Computed values

PBEsol run on CuIn5 [I4/mcm], (100) surface, 10.4 Å film finished: E_vac − EF = 4.05 eV
HSE06 run on LaCmCl6 [P-6, no. 174] finished: theoretical bandgap energy = 5.61 eV
HSE06 run on ordered Sn0.4Ge0.6S0.2Se0.8 [Cm, no. 8] finished: theoretical largest gap near EF = 0.235 eV, theoretical ε(lowest unoccupied) − ε(highest occupied) = 0.235 eV
r²SCAN run on orthorhombic neptunium, (001) slab, 8.3 Å film finished: surface energy γ = 2.47 J m-2
PBEsol run on Bi3Hf4Sb5 [Fmm2, no. 42] (remark: doubtful) finished: electronic density of states near the Fermi level (within about 0.4 eV) = 0.359 states/eV per atom
r2SCAN+rVV10 run on Ni3TiZn2 [P-3m1, no. 164] finished: V/N = 11.9 A^3/atom
r2SCAN+SOC run on Al4Au3MgSr2 [C222, no. 21], Pb dopant on an Al site (site 1 of 3), 1 in 12 finished: energy of substitution = 0.91 eV
HISS+SOC run on PBr5 [Pbcm], (001) surface, 8.4 Å film finished: VBM depth below vacuum = 6.80 eV
PET-OMat-S (machine-learned potential) run on Ni5V [Cmmm, no. 65] finished: bulk modulus K = 201 GPa
r²SCAN run on fluorite-type cobalt disilicide [Fm-3m, no. 225], Sn dopant on a Co site, 1 in 8 finished: a-axis length = 5.434 Å, mean distance between the dopant and its 8 nearest neighbours = 2.631 Å, change in average atomic volume = 6.857 %
PBEsol run on AsCu3S4 [P-43m, no. 215] (remark: doubtful: the average over energy may be far from the value at the Fermi level itself, and can even change the other way) finished: electronic density of states near the Fermi level (within about 0.4 eV) = 0.390 states/eV per atom
HSE06 run on orthorhombic barium silicide, F dopant on a Si site (site 1 of 3), 3.12% F (remark: doubtful: the result may have an error that comes from the set-up or the analysis) finished: maximum site-projected spin moment = 0.119 μB
PBEsol run on CIn2S [P-4m2, no. 115] finished: V/N = 20.4 A^3/atom
rVV10 run on At2Br [C2, no. 5], two-dimensional structure, 1 layer finished: E_f = -0.22 eV per atom
PET-OMAD-S (machine-learned potential) run on Cd2Te3Zn [P1, no. 1], neutral Cu interstitial defect, 36-atom cell, from the pure elements finished: formation enthalpy = 1.18 eV
r²SCAN run on Hf3S5Te [P31m, no. 157] finished: CBM effective mass = 0.59 m₀